Simulation summary

With PBEsol, we obtain for ZrSi2N4 [Pm] a density ρ of 3.981 g/cm^3, a mean nearest-neighbour distance of 1.791 angstrom, an a of 7.755 angstrom, a unit-cell edge length b of 3.064 angstrom, a c lattice constant of 7.810 angstrom and an angle between the a and c axes of the conventional cell of 113.9 degrees.
With r2SCAN, we obtain for BaGa3Sn2 [P-3m1] a density ρ of 6.170 g/cm^3, a mean nearest-neighbour distance of 2.949 angstrom, an a of 4.939 angstrom, a c lattice constant of 7.438 angstrom, an average distance from Sn to its 4 nearest neighbors of 2.847 angstrom and an average distance from Ga to its 4 nearest neighbors of 2.928 angstrom.